- F2(ads) on a-Al2O3, OH site density 7.2 /nm², intact molecule, surface coverage 0.90 nm^-2: r²SCAN+rVV10 (remark: one small patch, and a learned potential made the glass; the surface is metastable, as it has a lower form; at best metastable, as a reacted form is lower in r2SCAN+rVV10) shortest bond from adsorbate F to surface O 1.89 Å, shortest hydrogen bond (O-H···F, from the surface's H to the acceptor) 1.74 Å, largest change in F-F bond length on adsorption 0.240 Å
- atomic F adsorbed on hydroxylated rutile SnO2(110), with 4.7 terminal OH and 4.7 bridging OH per nm², coverage 0.78 per nm²: r²SCAN+rVV10 (remark: at best metastable, as a reacted form is lower in r2SCAN+rVV10) shortest bond from adsorbate F to surface O 2.03 Å, shortest hydrogen bond (O-H···F, from the surface's H to the acceptor) 1.41 Å